First-principles data

When 3C-SiC in F-43m (carriers: electrons) is calculated with PBEsol, with HSE06's band energies, the μ<sub>e</sub> (best axis, full e–ph matrix elements) is 2300 cm2/V·s, the μ(m*<sub>DOS</sub>/m<sub>0</sub>)^(3/2) for electrons is 1200 cm2/V·s, the electron momentum relaxation time is 370 fs, the n-type Seebeck coefficient magnitude predicted by that model for 10¹⁸ carriers/cm³ is 390 uV/K, the acoustic-phonon resistivity share ρ<sub>ac</sub>/ρ for electrons (nearest 5%) is 50 % and the DOS effective mass m*<sub>d</sub> of electrons with HSE06 band energies is 0.66 m_e.
We ran r2SCAN meta-GGA on Zr<sub>3</sub>NiAl<sub>2</sub>N in Fd-3m and found that its net magnetization is 0.00 Bohr magnetons per atom.
When NiRuAl<sub>2</sub> in Fm-3m is calculated with r2SCAN meta-GGA, the crystal density is 7.11 g cm⁻³, the decomposition energy (negative if stable) is 45 meV/atom, the atomisation energy per atom is 5.27 eV/atom and the N(E<sub>F</sub>) is 0.40 per eV per atom.
We ran r2SCAN, for the best-conducting or the mean polarisation on MnPtSi in F-43m (remark: above a zero of ε1 at 1.76 eV that is too damped to count) and found that its lowest plasmon energy for the most conductive or the average polarisation is 16.84 eV.
When LiBiGeS<sub>4</sub> in P4/nnc is calculated with r2SCAN+rVV10, the enthalpy of formation is -0.63 eV/atom.
When Cd<sub>2</sub>AuGaTe<sub>4</sub> in I-42m (temperature: 300) is calculated with Boltzmann equation in r2SCAN+rVV10, the lattice thermal conductivity (κ<sub>xx</sub> + κ<sub>yy</sub> + κ<sub>zz</sub>)/3 at 300 K (r2SCAN, BTE) is 0.58 W m⁻¹ K⁻¹, the minimum over directions of the lattice thermal conductivity κ<sub>l</sub> at 300 K from r2SCAN Boltzmann transport is 0.56 W m⁻¹ K⁻¹, the κ<sub>ph</sub> anisotropy ratio (max/min, 300 K, r2SCAN-BTE) is 1.06, the average relative linewidth ⟨Γ/ω⟩ at 300 K from the r2SCAN phonon Boltzmann equation is 7.02 % and the off-diagonal fraction κ<sub>OD</sub>/κ<sub>L</sub> at 300 K (BTE, r2SCAN) is 19.20 %.
We ran r2SCAN meta-GGA on KNa11Al4F24 in P1 and found that its G-modulus is 30 GPa and its Young's modulus is 77 GPa.
When In<sub>8</sub>Sn<sub>2</sub>O<sub>15</sub> in C2/c is calculated with r2SCAN meta-GGA, the crystal density is 7.14 g cm⁻³, the decomposition energy (negative if stable) is 87 meV/atom, the atomisation energy per atom is 4.46 eV/atom and the N(E<sub>F</sub>) is 0.07 per eV per atom.
We ran r2SCAN+rVV10 on W<sub>2</sub>MoS<sub>6</sub> in P3m1 and found that its crystal density is 6.69 g cm⁻³, its decomposition energy (negative if stable) is 1 meV/atom and its atomisation energy per atom is 5.52 eV/atom.
When Mn2VO6 in P42/mnm is calculated with r2SCAN+U, the compression modulus is 239 GPa.
We ran r2SCAN meta-GGA on OsSi<sub>2</sub> in P4/mmm and found that its enthalpy of formation is -0.20 eV/atom. Experimentally, OsSi2 (Cmce) has a formation enthalpy of -114.7 kJ/mol.
We ran HSE06 hybrid DFT on GaGeNbO<sub>6</sub> in P-42<sub>1</sub>m and found that its calculated smallest direct band-gap energy E<sub>g</sub>,dir is 3.39 eV, its crystal density is 5.94 g cm⁻³ and its decomposition energy (negative if stable) is 87 meV/atom.
We ran DFT (PBEsol) on LuScVMoC4 in P-6m2 and found that its net magnetization is 0.00 Bohr magnetons per atom.
We ran r2SCAN meta-GGA on La<sub>4</sub>Tl<sub>3</sub> in I4/mmm (remark: the magnetic order is undecided) and found that its largest atom-resolved magnetic moment is 0.35 Bohr magnetons, its spontaneous magnetization is 0.11 T, its absolute DOS spin polarization at E<sub>F</sub> is 5 % and its E(lowest non-FM order) − E(FM) is 5 meV per magnetic atom.
We ran r2SCAN+rVV10 on Li<sub>2</sub>BiSbSe<sub>4</sub> in P2<sub>1</sub>/m and found that its enthalpy of formation is -0.74 eV/atom.
We ran r2SCAN+rVV10 on TiSeS in R3m and found that its compression modulus is 52 GPa.
When SbSiTe3 in R-3 is calculated with HSE06+D3, the atomic volume is 29.8 Å³ per atom.
We ran r2SCAN meta-GGA on Li<sub>2</sub>La<sub>2</sub>PdPt<sub>3</sub>O<sub>8</sub> in Pmm2 and found that its crystal density is 9.25 g cm⁻³, its decomposition energy (negative if stable) is 48 meV/atom and its atomisation energy per atom is 5.29 eV/atom.
We ran r2SCAN+rVV10 on sanbornite (BaSi<sub>2</sub>O<sub>5</sub>) and found that its crystal density is 3.83 g cm⁻³, its decomposition energy (negative if stable) is -5 meV/atom and its atomisation energy per atom is 6.48 eV/atom. Measurements on it find a density of 3.7 g/cm³ (orthorhombic, 298 K).
We ran HSE06 hybrid DFT on Ge<sub>2</sub>ON<sub>2</sub> in Cmc2<sub>1</sub> and found that its calculated smallest direct band-gap energy E<sub>g</sub>,dir is 4.56 eV.
We ran r2SCAN+rVV10 on LaInBiSb (110) in P2<sub>1</sub>/m and found that its electron work function is 3.78 eV.
When KPt<sub>2</sub>Be<sub>2</sub> in I4/mmm is calculated with r2SCAN meta-GGA, the net magnetization is 0.00 Bohr magnetons per atom.
We ran r2SCAN meta-GGA on InGaN2 in Pna21 and found that its net magnetization is 0.00 Bohr magnetons per atom.
We ran r2SCAN+U on calcite-type VBO<sub>3</sub> in R-3c and found that its G-modulus is 96 GPa and its Young's modulus is 250 GPa.